Calculated properties

PBE gives triclinic sodium lead oxide Na4PbO4 [P-1] a mean electron effective mass of 0.38 electron masses.
PBE predicts that monoclinic scandium gallium aluminum nitride Sc3GaAl2N6 [Cm] (strained +2.25% in shear between [100] and [001]) has a mean electron effective mass of 1.11 electron masses.
r2SCAN gives tetragonal lanthanum bismuth aluminum oxide LaBiAl2O6 [I-42m] (at a pressure of 1.5 GPa) a mean electron effective mass of 0.31 electron masses.
LDA predicts that monoclinic ordered AlP0.8Sb0.1As0.1 [Pm] (remark: doubtful) has a mean electron effective mass of 0.32 electron masses.
PBE+D3(BJ) gives hexagonal WSeS [P-6m2] ((0001) in-plane biaxial strain of -2.4%) a mean electron effective mass of 0.47 electron masses.
LAK predicts that orthorhombic magnesium cadmium tin oxide MgCd2SnO4 [Amm2] (+1% uniaxial strain parallel to [010]) has a mean electron effective mass of 0.39 electron masses.
r2SCAN predicts that Ge5HfN8 [Pm] has a mean electron effective mass of 0.25 electron masses.
r2SCAN predicts that orthorhombic ordered Mg0.25Cd0.5Zn0.25S [Pmmm] has a mean electron effective mass of 0.23 electron masses.
PBEsol predicts that tetragonal barium aluminum titanium oxide BaAl2TiO6 [P4/mmm] (in the unit cell of BaAl2HfO6) has a mean electron effective mass of 0.93 electron masses.
PBEsol+D3(BJ) predicts that cubic ordered Ba0.5Sr0.5F2 [Fd-3m] has a mean electron effective mass of 0.50 electron masses.
PBEsol predicts that rhombohedral lead tin zirconium oxide PbSnZr2O6 [R3m] has a mean electron effective mass of 0.38 electron masses.
GLLB-SC gives tetragonal ordered Hf0.75Zr0.25O2 [P-4m2] ((100) in-plane biaxial strain of +2%) (remark: doubtful) a mean electron effective mass of 1.30 electron masses.